With PET-OMAD-S+D3(BJ) (machine-learned potential), we obtain for ordered In0.5Al0.5P0.5Sb0.5 (Pmm2) a cell volume per atom of 26 Å^3/atom.
With PET-OMAD-S+D3(BJ) (machine-learned potential), we obtain for ordered In1.25Al0.75NP (P3m1) a lowest Γ-point phonon frequency excluding acoustic modes (imaginary reported as negative) of 25.83 cm^-1.